When Bi(Ca) in CaBaGe in Pnma (1 in 8) is calculated with PBEsol, the substitutional energy is 0.44 eV.
We ran r2SCAN on the (11-20) surface of Rh3Zn2Sb in P-3m1 (6.5 Å film) and found that its surface energy is 1.33 J m-2.
When an InLaOSe₂(110) slab in Aem2 (7.9 Å film) is calculated with r2SCAN, the calculated energy gap is 1.80 eV.
We ran HSE06 on Sn substituting for Si (site 2 of 2) in MgBeSi2As4 in I-4 (1 in 16) and found that its calculated maximum bandgap in the neighbourhood of the Fermi energy is 1.770 eV and its calculated gap between the highest occupied and lowest unoccupied levels is 1.770 eV.